Formula & Symmetry & System & Functional & Remark & Result \\
\hline
reaction SiHOCH(CH2N(CH3)2)(CH3)* → dmap* + SiH* on Ni/Si-terminated NiSi(010) (axes b < a < c) & - & dmap: 1-dimethylamino-2-propoxide & optB88-vdW//rev-vdW-DF2 & the same calculation in rev-vdW-DF2 missed its lab check & activation energy from the adsorbed reactant 0.09 eV \\
CH$_2$C(O)CHO* → CH$_2$C(O)CO* + H* on Cu(111) & - & - & RPBE//rev-vdW-DF2 & - & activation energy from the adsorbed reactant 1.04 eV \\
acetic acid adsorbed on bare amorphous InGaZnO4 & - & coverage 0.86 per nm², intact & rev-vdW-DF2//r2SCAN+rVV10 & not checked against measurements; one small patch, and a learned potential made the glass; at best metastable, as a reacted form is lower in r2SCAN+rVV10 & ΔE$_{ads}$ (negative means binding) -1.51 eV \\
CoSi & P2$_1$3, #198 & isolated 0.44 nm thick (100) slab, 8 atomic layers, both faces Co/Si-terminated and cut 0.87 Å above the next Co/Si layer, 300 K, current along the less conductive in-plane <100> axis & r2SCAN & not checked against measurements; the relaxation wasn't fully converged; magnetic here, unlike the bulk, perhaps spuriously; functionals differ widely on its moments & Sharvin conductance per unit width 2.15 G₀/nm; specific ballistic conductance G$_b$/A 0.381 ×10¹⁵ S/m²; area-normalized ballistic conductance relative to bulk 5.79; conductivity relative to bulk at the same constant relaxation time 8.54; ratio of majority-spin to total ballistic conductance 42 % \\
gaseous V(O)H3⁻ & - & doublet, anion of: trihydridooxovanadium & ωB97X-D3(BJ) & - & Hirshfeld partial charge on vanadium 0.09 e; Hirshfeld partial charge on oxygen -0.44 e; least positive hydrogen partial atomic charge (Hirshfeld) -0.23 e; most positive hydrogen Hirshfeld atomic charge -0.20 e; Hirshfeld spin on V 1.04; Hirshfeld spin on O -0.06 \\
cyclo[CCHCHCHCH] adsorbed on Si-terminated C54-TiSi2(111) precovered with 2.2 Ti(Cp) per nm² & - & 1.82 nm² cell & rev-vdW-DF2 & this method missed its lab check on clean surfaces & ΔE$_{form}$ (ref. CH$_4$(g) and H$_2$(g)) 6.34 eV \\
CH$_3$C(C)CCH$_2$_ads → CH$_3$CC_ads + CH$_2$C_ads step on the Ru/Si-terminated surface of CsCl-type RuSi(110) & - & - & RPBE//rev-vdW-DF2 & - & activation energy from the adsorbed reactant 1.14 eV \\
2H-WS$_2$ & P6$_3$/mmc, #194 & tungsten-site copper & r2SCAN+rVV10 with HSE06 band edges & this method missed its lab check & most positive stable charge state 0.00 e \\
the gas-phase reaction InCl2(acac) → InCl(acac) + Cl & - & acac: acetylacetonato & a collision-limit estimate on PBE0-D3(BJ) & not checked against measurements & upper-bound log10 k(p→∞) at 200 °C, with k in s⁻¹ -24.9; upper-bound log10 k(p→∞) at 300 °C, with k in s⁻¹ -17.5; upper-bound log10 k(p→∞) at 400 °C, with k in s⁻¹ -12.3 \\
monoclinic ZrO2 & P21/c & interstitial H, in the lowest form on its migration path & PBEsol & a rival form or path lies close; not checked against measurements & relaxation volume in charge state +1 with the Fermi level at the valence band maximum -1.1 Å3; relaxation volume in charge state +1 with the Fermi level at the conduction band minimum -0.1 Å3 \\
Si & Fd$\bar{3}$m, #227 & boron at a substitutional silicon site at the extrinsic stacking fault on the (111) plane, charge -1, relative to its site in the bulk & PBEsol on rescaled r2SCAN geometries (VASP) & not checked against measurements & site energy at 1.2 Å from the fault center (cubic stacking) 0.010 eV; site energy at 2.0 Å from the fault center (hexagonal stacking) 0.038 eV; site energy at 5.1 Å from the fault center (cubic stacking) 0.009 eV \\
Ge(100)-(2×1), with one H on each dimer atom & - & band of the Hf-N stretch of N bonded to two C and Hf (mixed with the rock of CH3 bonded to C; the higher in wavenumber of 2 such; one mode per cell) at the reacting site after the step Ge-H* + Hf(NEtMe)4 → Ge-Hf(NEtMe)3* + HNEtMe, 1.3 nm² cell & PBEsol & not checked against measurements; the product may have lower forms; rough, from few k-points & per-cell infrared absorption intensity summed over x and y in the surface plane 3.0 km/mol \\